Simulation summary

a 4-layer stack of WSe2 in AbA BaB AbA BaB stacking, sites lettered from the bottom, anions in capitals / DFT-LDA (remark: not checked against measurements; the LDA lacks long-range dispersion) / interlayer adhesion energy per interface 13.43 meV Å⁻²
gaseous Ir(CO)⁺, cation of: carbonyliridium / ωB97M-V//ωB97X-D3(BJ) / multiplicity of the most stable spin state 3